First-principles data

At the r2SCAN level, Nb4Ni2C (Fd-3m) shows a main component V_zz of the EFG tensor at Ni of -4.01 ×10²¹ V/m², an asymmetry parameter of the electric field gradient at Ni of 0.00, a magnitude of the Ni quadrupole coupling constant of 15.7 MHz, a highest nuclear quadrupole resonance frequency of nickel of 7.86 MHz, a main component V_zz of the EFG tensor at C of -0.12 ×10²¹ V/m² and an asymmetry parameter of the electric field gradient at C of 0.00. At the r2SCAN level, EuAu5 (P6/mmm) shows a main component V_zz of the EFG tensor at Eu of 11.6 ×10²¹ V/m², an asymmetry parameter of the electric field gradient at Eu of 0.00, a magnitude of the Eu quadrupole coupling constant of 253 MHz and a highest nuclear quadrupole resonance frequency of europium of 76.0 MHz.